Within r2SCAN, Cs2CdAsH(100) in P21/m, monoclinic (slab thickness = 7.2 Å) is found to have a VBM depth below vacuum of 2.23 eV.

Mg2Ru2Sn in P4/mbm was studied in r2SCAN, where its formation enthalpy equals -0.09 eV atom⁻¹.

Within PBEsol, the (001) surface of Pd6AuIn5 in Immm (13.6 Å film) is found to have a vacuum work function of 4.58 eV.

In substituting for Ti in C15 TiCo2 (1 in every 8 substituted) was studied in PBEsol, where its N(E) within ~0.4 eV of EF equals 1.406 states/eV per atom.

intermetallic La4IrRh3Au2 in Cm, monoclinic was studied in r²SCAN-L, where its formation enthalpy equals -0.78 eV atom⁻¹.

Within PBEsol, the indium gold antimonide InAu2Sb in Pmma, orthorhombic is found to have a N(E) within ~0.4 eV of EF of 0.373 states/eV per atom.

Within PBEsol, a neutral Rb interstitial in Rb3CoH6 in Fm-3m (40-atom cell, from the pure elements) is found to have a formation enthalpy of 4.17 eV.

Within r2SCAN, the (100) surface of V5Ge in Cmmm (8.2 Å film) is found to have a vacuum work function of 4.86 eV.

Within MACE-MPA-0+D3(BJ) (machine-learned potential), Cd2GeSiP4 in I-4, tetragonal is found to have a formation enthalpy of -0.13 eV atom⁻¹.

P substituting for Te in V3Te2 in I4/mmm (1 in 10) was studied in r²SCAN+D3(BJ), where its N(E) within ~0.4 eV of EF equals 0.710 states/eV per atom.

Within PBEsol, Mn4GeS8(001) in F-43m, cubic (slab thickness = 13.9 Å) is found to have a theoretical energy gap of 0.00 eV.

Within r2SCAN, a neutral Y vacancy (next to 1 Ga, 7 In and 6 Y) in Y6In5Ga in C2/m (36-atom cell) is found to have a mean outward displacement of first-shell atoms from the defect site of -0.117 Å and a displacement d_max of the most displaced host atom of 0.314 Å.

Within HSE06, the hafnium niobium carbide Hf4NbC5 in I4/m, tetragonal is found to have a theoretical energy gap of 0.00 eV.

Si substituting for P in Ag5PO4Se in P4/nmm, tetragonal (1 in every 4 substituted) was studied in r²SCAN+D3(BJ)-ATM, where its substitution energy E_sub equals 0.38 eV.

Within r²SCAN+SOC, intermetallic MoMn2Ga in Fm-3m, cubic (remark: doubtful) is found to have a N(E) within ~0.2 eV of EF of 0.455 states/eV per atom, a largest on-site spin moment of 3.454 μ_B and a max. abs. orbital moment on a single atom of 0.008 μ_B.

InAt3 in C2/m, monoclinic was studied in LDA, where its electron effective mass equals 0.14 m₀.

Within r²SCAN+rVV10, a neutral F vacancy in Mn2SnF6 in P-31m (27-atom cell) is found to have a net spin magnetic moment per cell of 29 μ_B and a largest on-site spin moment of 4.377 μ_B.

the cesium thallium bromide Cs2Tl3Br5 in C2/m, monoclinic was studied in PBEsol, where its atomic volume equals 40.1 Å³ per atom.

Within PBEsol, Sb substituting for Cd in wurtzite-stannite Cu2CdSiS4 (1 in every 4 substituted) is found to have a substitution energy E_sub of 2.31 eV.

intermetallic V5W2Cr(100) in I4/mmm, tetragonal (slab thickness = 6.3 Å) was studied in HISS, where its vacuum work function equals 5.04 eV.

Within PBEsol, the cesium manganese bromide Cs2MnBr6 in Fm-3m, cubic is found to have a Poisson's ratio from the Hill-averaged bulk and shear moduli of 0.264, a longitudinal sound velocity vl (polycrystalline) of 2.087 km s⁻¹, a vt (polycrystal) of 1.181 km s⁻¹ and a θD^el of 122.6 K.

Within GAM, intermetallic Au5Zn2 in C2/c, monoclinic is found to have a N(E) within ~0.4 eV of EF of 0.252 states/eV per atom.

Within r2SCAN, the (001) surface of yttrium gallium nitride Y4Ga2N in I4/mmm, tetragonal (slab thickness = 14.8 Å) is found to have a vacuum work function of 2.87 eV.

Within HSE06, the (0001) surface of Ir3Cu2 in R-3m (10.7 Å film) (remark: doubtful: it includes the strain energy of another functional's geometry) is found to have a specific surface energy of 2.71 J m⁻².